First-principles data

rev-vdW-DF2 gives monoclinic WCrO6 [P21/m] (+3% biaxial strain parallel to (001)) a maximum first-shell O–neighbour separation r_max of 2.010 Å and an ε_zz (z normal to the (001) plane) of -3.991 %. DFT-PBEsol gives orthorhombic Ta2O5 [Pmm2] (+1.5% [010] uniaxial strain) a maximum first-shell O–neighbour separation r_max of 2.132 Å and an average lateral strain of -0.295 %. DFT-PBEsol predicts that MgSn2O5 [Cmcm] has a maximum first-shell O–neighbour separation r_max of 2.243 Å. DFT-PBEsol predicts that monoclinic NaLiMn2O4 [P2] (-2% [001] uniaxial strain) has a maximum first-shell O–neighbour separation r_max of 2.356 Å and an average lateral strain of 0.495 %. r2SCAN+D3(BJ) predicts that alpha-Bi2SeO5 [Aem2] (-4.5% biaxial strain parallel to (100)) has a maximum first-shell O–neighbour separation r_max of 2.429 Å and an ε_zz (z normal to the (100) plane) of 4.381 %. DFT-r2SCAN gives LuInTa2O8 [P2] (+3% biaxial strain in the (001) plane) a maximum first-shell O–neighbour separation r_max of 2.190 Å and an ε_zz (z normal to the (001) plane) of -2.523 %. DFT-PBEsol predicts that monoclinic HfZr2TiO8 [Pm] (-1% [001] uniaxial strain) has a maximum first-shell O–neighbour separation r_max of 2.157 Å and an average lateral strain of 0.425 %. DFT-PBE predicts that ZrTi3O8 [Cm] (+1.6% biaxial strain in the (100) plane) has a maximum first-shell O–neighbour separation r_max of 2.248 Å and an ε_zz (z normal to the (100) plane) of -1.580 %.